When a GaAl4As5(100) slab (Imm2, no. 44) (6.1 Å thick) is calculated with RPBE, the ionization potential is 5.13 eV.
We ran HSE06@PBE on a PbSnSeTe(11-20) slab (R3m, no. 160) (4.4 Å thick) and found that its ionization potential is 4.91 eV.
When a GeSiN2O(010) slab (Cc, no. 9) (5.7 Å thick) is calculated with HSE06@PBE, the ionization potential is 7.25 eV.
We ran GGA-PBEsol on the (11-20) surface of CuYOS (R3m) (11.4 Å film) and found that its ionization potential is 4.01 eV.
When the (11-20) surface of hexagonal-diamond Ge (P63/mmc) (8.0 Å film, hydrogen-capped) is calculated with PBEsol+D3(BJ), the ionization potential is 4.54 eV.
When a sheet of BN (P-6m2) (3 layers) is calculated with r²SCAN, the ionization potential is 6.00 eV.
When a 2D slab of 10H-PbI2 (3-layer-thick film) is calculated with PBE+D3, the ionization potential is 6.26 eV.
We ran GGA-PBEsol on a Ga2BSbAs2(11-20) slab (P3m1, no. 156) (7.8 Å thick) and found that its ionization potential is 4.89 eV.
In the lab, SiO2 (amorphous) shows an ionisation energy of 9.4 eV. We ran HSE06@PBE on an alpha-quartz SiO2(0001) slab (5.5 Å thick) and found that its ionization potential is 9.64 eV.
We ran GGA-PBEsol on a Pb3CdTe4(100) slab (C2/m, no. 12) (14.6 Å thick) and found that its ionization potential is 4.18 eV.
When a sheet of PtS2 (P-3m1) (2 layers) is calculated with DFT-LDA, the ionization potential is 5.70 eV.
We ran GGA-PBEsol on a Ga2AlP2Sb(11-20) slab (P3m1, no. 156) (6.0 Å thick) and found that its ionization potential is 5.13 eV.
When a GaAlP2(100) slab (P-4m2, no. 115) (17.5 Å thick) is calculated with GGA-PBEsol, the ionization potential is 5.51 eV.
We ran PW91 on an InGaAsP(010) slab (Pmc2_1, no. 26) (21.5 Å thick) and found that its ionization potential is 4.87 eV.
When a NaBiS2(11-20) slab (R-3m, no. 166) (8.0 Å thick) is calculated with WC, the ionization potential is 4.77 eV.
When a 2D slab of NaBiAsBr (R3m, no. 160) (1 ML) is calculated with HSEsol (remark: doubtful), the ionization potential is 4.62 eV.
Experimentally, AlN (P63mc) has an ionisation energy of 9.5 eV (air-exposed epitaxial film, unchanged after sputter and anneal, synchrotron ARUPS). We ran DFT-LDA on a 3C-AlN(110) slab (15.6 Å thick) and found that its ionization potential is 5.95 eV.
As measured, SnO2 (P42/mnm) has an ionisation energy of 7.9 eV. We ran GGA-PBEsol on a SnO2(010) slab (Pbca, no. 61) (14.5 Å thick) and found that its ionization potential is 8.15 eV.
We ran HSE06+D3(BJ) on the (010) surface of In2GaAs2Sb (Imm2) (6.4 Å film) and found that its ionization potential is 4.86 eV.
We ran GGA-PBE on a 2D slab of WSSe (P-3m1, no. 164) (4-layer-thick film) and found that its ionization potential is 4.36 eV.
When a 2D slab of BAs (P-6m2, no. 187) (2-layer-thick film) is calculated with DFT-LDA (remark: doubtful), the ionization potential is 5.09 eV.
We ran DFT-LDA on a sheet of Sc2Ge2S5 (P-3m1) (1 layer) and found that its ionization potential is 6.01 eV.
We ran DFT-LDA on a sheet of LiGaCl4 (C2/m) (1 layer) and found that its ionization potential is 7.96 eV.
We ran GGA-PBE on the (110) surface of Si3C2Ge (C2221) (4.5 Å film) and found that its ionization potential is 4.24 eV.